First-principles data

Crystal; Symmetry; Case; experiment; Method; Remark; Result
zinc-blende GaN; F-43m; Mn substituting for Ga, 1 in 16; -; HLE16; -; "total spin moment m_s of the cell 4 Bohr magnetons; maximum atom-resolved spin moment 4.136 Bohr magnetons"
Cd3HgSe4(010) surface; Pmc21; 14.9 Å film; -; HSE; -; computed E_g 1.54 eV
AuCaP(11-20) surface; P63/mmc; 8.5 Å film; -; HSE; -; EA 2.95 eV
Ag2AsBa2Sb(11-20) surface; P-6m2; 7.0 Å film; -; r2SCAN+D3(BJ)-ATM; -; EA 3.45 eV
CrB-type yttrium monosilicide(001) surface; -; 11.4 Å film; bulk YSi (Cmcm): band gap 0 eV (metallic, no gap); r2SCAN+D3(BJ)-ATM; -; computed E_g 0.00 eV
Al2In3P3Sb2; Cm; -; -; GGA-PBEsol; doubtful; m_h* (harmonic average over directions) 0.131 m_e
Ge3Nb3Ti2; P63/mcm; Sc incorporated on the Ti sublattice, 1 in 8; -; r2SCAN+SOC; doubtful: the cells may differ in a second way, such as a distortion that only some of them made, so their differences needn't come from the stated change; density of states within about 0.4 eV of the Fermi energy 0.745 states/eV per atom
Cu3SbS4; Pmn21; Bi substituting for Sb, 1 in 4; -; r²SCAN; -; density of states within about 0.4 eV of the Fermi energy 0.391 states/eV per atom
Hf2S4Te2V; -; Cl incorporated on the S sublattice (next to 1 Hf and 2 V) in a sheet, 1 in 12; -; HISS; doubtful; total spin moment m_s of the cell 6 Bohr magnetons
Hf2Se5SnTe; Cm; neutral Se vacancy (site 4 of 5), 27-atom cell, from the pure elements; -; HSE06+D3(BJ); doubtful: it includes the strain energy of another functional's geometry; formation energy E_f 2.13 eV
BiCs2Li; Cmcm; neutral Li vacancy, 32-atom cell, from the pure elements; -; r2SCAN+rVV10; -; formation energy E_f 1.54 eV
BaInO5Ta(010) surface; C2/c; 9.7 Å film; -; r2SCAN+D3(BJ)-ATM; -; EA 4.06 eV
AlAu2Ba6; Fmmm; -; -; r2SCAN+SOC; doubtful: it includes the strain energy of another functional's geometry; E_form -0.40 eV atom⁻¹
HfZrCGe; P-6m2; -; -; r²SCAN; -; "a 3.316 angstrom; cell length c 13.60 angstrom"
Ca2InPd4Sn(10-10) surface; P-3m1; 3.9 Å film; -; AM05; doubtful: it includes the strain energy of another functional's geometry; surface formation energy 1.31 J m-2
GeO8Si2Sn; P-4; H incorporated on the O sublattice (next to 1 Si), 1 in 16; -; optB86b-vdW; -; "total spin moment m_s of the cell 1 Bohr magnetons; maximum atom-resolved spin moment 0.334 Bohr magnetons"
GeNi3Si(11-20) surface; P-6m2; 7.6 Å film; -; r²SCAN; -; "⟨d_NN⟩ 2.302 angstrom; extent of the slab's atomic coordinates along the surface normal 6.014 angstrom; separation of the closest pair of atoms 2.160 angstrom"
BaCuIO6; P312; S incorporated on the O sublattice, 2.08% S; -; DD-r2SCANH; -; "computed largest energy gap near the Fermi level 2.080 eV; computed energy separation between the highest filled and lowest empty states 2.080 eV; total spin moment m_s of the cell 14 Bohr magnetons; maximum atom-resolved spin moment 1.112 Bohr magnetons"
Se3V2; Cm; -; -; MACE-MPA-0 (machine-learned potential); -; average volume per atom 20.3 Å³/atom
Al2AuZr(100) surface; Cmcm; 10.2 Å film; -; GGA-PBEsol; -; surface formation energy 1.77 J m-2
Cu4Ge2S3SeTe4Zn2; Cm; -; -; PET-OMat-S (machine-learned potential); -; E_form -0.27 eV atom⁻¹
Pt5Se9Te; P1; neutral Pt vacancy (site 2 of 5), 30-atom cell; -; TASK; -; density of states within about 0.4 eV of the Fermi energy 0.330 states/eV per atom
NaSi6; Cmcm; -; -; GFN1-xTB (tight binding); -; computed E_g 0.00 eV
Pd5Ag; Cmmm; (010) surface, 5.9 Å film; -; r2SCAN+D3(BJ)-ATM+SOC; doubtful; density of states within about 0.2 eV of the Fermi energy 1.386 states/eV per atom